Within r2SCAN+SOC, a silicon atom occupying a carbon lattice site (Si_C) (site 2 of 4) in Hf5Ti2C7 (#12) (1/21 substitution) is found to have a near-Fermi-level density of states (DOS, window half-width ≈ 0.4 eV) of 0.152 states/eV per atom. A lead atom occupying a germanium lattice site (Pb_Ge) in SrCo2GeP (#107) (1/5 substitution) was studied in r2SCAN+SOC, where its near-Fermi-level density of states (DOS, window half-width ≈ 0.4 eV) equals 0.542 states/eV per atom.